Simulation summary

## amorphous Hf<sub>0.59</sub>Y<sub>0.35</sub>Ti<sub>0.06</sub>O<sub>1.82</sub>
r2SCAN+rVV10 results
remark: a learned potential made the glass
material density: 7.718 g cm⁻³
elastic modulus (E): 142 GPa
cation coordination number (mean): 6.36
mean bond length: 2.172 Å
per-atom formation energy: -3.77 eV atom⁻¹

## amorphous Ta<sub>0.5</sub>Al<sub>0.36</sub>Ti<sub>0.14</sub>O<sub>2.07</sub>
DFT (r2SCAN) results
remark: a learned potential made the glass
ε(0): 14.8